DFT results

- single Mo adatom on the Ta(110) surface alloy with 25 at.% Pd in the outermost layer: r2SCAN+rVV10 (remark: the added element's arrangement is assumed) shortest interatomic distance to Ta at the equilibrium adsorption site (lowest in energy) 2.42 Å, height above the topmost atom of the clean surface at the most stable adsorption site 1.37 Å, Bader charge at the lowest-energy site -0.33 e, abs(μ_spin) on the adatom (Hirshfeld, lowest site) 0.00 μB